DFT results

Task: estimate the r2SCAN+U result for Ag2CoF6 in P21/c, monoclinic.
Answer: occupation n_4d per Ag atom 9.6, normalized first moment of the occupied Ag 4d projected density of states about the VBM -1.48 eV, occupation n_3d per Co atom 6.6, normalized first moment of the occupied Co 3d projected density of states about the VBM -5.28 eV, occupation n_2p per F atom 5.7 and normalized first moment of the occupied F 2p projected density of states about the VBM -3.53 eV

Task: estimate the r2SCAN+rVV10 result for Rb3PaNp2Se6 in C2/m.
Answer: N_6d(E_F) of Pa in states/(eV·Pa atom) 0.45, N_5f(E_F) of Pa in states/(eV·Pa atom) 2.26, N_6d(E_F) of Np in states/(eV·Np atom) 0.59, N_5f(E_F) of Np in states/(eV·Np atom) 0.44 and N_4p(E_F) of Se in states/(eV·Se atom) 0.046